Computed values

Within MACE-MPA-0 (machine-learned potential), tetragonal HfTaAg (P4/nmm) is found to have an elastic stiffness c44 of 64.57 GPa, a VRH Poisson's ratio of 0.345, a longitudinal wave velocity of the polycrystalline aggregate of 3.652 km s⁻¹, a polycrystalline shear wave velocity of 1.775 km s⁻¹ and a θ_D from the mean sound velocity of 222.2 K.

Within DFT-PBEsol, orthorhombic AgTaTe3 (Cmcm) is found to have an atomic volume of 24.9 Å3/atom.

Within BLYP, Ba2In6BiSb (Amm2) (remark: doubtful: it includes the strain energy of another functional's geometry) is found to have a formation energy of -0.32 eV per atom.

triclinic BaSiTe3 (P-1) was studied in r2SCAN+D4 (remark: doubtful), where its m_e* equals 0.91 m₀.

Within MACE-MPA-0 (machine-learned potential), monoclinic PbCd3S4 (Cm) (+2% biaxial strain in the (100) plane) is found to have a softest optical mode frequency at q = 0 (negative if unstable) of 24.23 cm-1.

monoclinic calcium acetylide-II was studied in DFT-r2SCAN, where its softest optical mode frequency at q = 0 (negative if unstable) equals 95.38 cm-1.

orthorhombic Cs2Ag2Si3C (Pmm2) was studied in DFT-r2SCAN, where its mean nearest-neighbour distance of Si equals 1.926 Å.

Within DFT (LDA), V3Mn (Cmmm) is found to have an average DOS within approximately ±0.2 eV of the Fermi level of 0.969 states/eV per atom and a Fermi velocity averaged over the Fermi surface of 3.716 10⁵ m/s.

Within DFT (LDA), trigonal Ba2CaS3 (P-3m1) (remark: doubtful: it includes the strain energy of another functional's geometry) is found to have a formation energy of -2.21 eV per atom.

Within DFT-r2SCAN, tetragonal SnGe2SiO8 (P-4) is found to have a m_e* of 0.59 m₀.

trigonal Pt7Ni2 (P-31m) was studied in DFT-HSE06, where its average DOS within approximately ±0.2 eV of the Fermi level equals 0.508 states/eV per atom, its spin polarization near the Fermi level equals -8.33 % and its max. atomic spin moment m_s equals 1.487 Bohr magnetons.

Cu2In (C2/c) (+2.4% biaxial strain in the (010) plane, other dimensions held) was studied in DFT-HSE06 (remark: without LO-TO splitting), where its ω_max(Γ) equals 180 cm-1.

Within DFT-r2SCAN, triclinic ScZn2SbS5O (P1) is found to have a max. Γ phonon freq. (computed cell) of 556.3 cm-1 and an excess enthalpy over a mechanical mixture of R3 ScZn2SbO6 and R3 ScZn2SbS6 of 21.79 meV atom⁻¹.

L12 AuNi3 was studied in MS-B86bl, where its total magnetic moment per atom equals 0.53 μB/atom. In experiments on Ni0.75Au0.25 (alloy, Fm-3m), the saturation moment per atom is 0.32 μB (quenched solid solution, from saturation magnetisation extrapolated to 0 K).

Within DFT-HSE06, tetragonal ScRuCo2C (P4/mmm) (+2% biaxial strain in the (001) plane) (remark: doubtful) is found to have a strain-induced change in total energy of 11.02 meV atom⁻¹ and a direction-averaged in-plane stress σ_ip (positive for tension) of 7.108 GPa.

Within r2SCAN+rVV10, trigonal V2CrS6 (P-31m) is found to have a formation energy of -1.02 eV per atom.